Computed values

Calculations on In2GeHfO7 (Cm) (-1.5% biaxial strain in the (001) plane) with GGA-PBE yield a strain-induced change in total energy of 3.830 meV/atom and a mean biaxial stress (tension positive) of -2.823 GPa.